DFT results

Q: What does r²SCAN+D3 give for monoclinic CaV2O6 (C2/m)?
A: The calculated minimum direct band gap is 3.18 eV.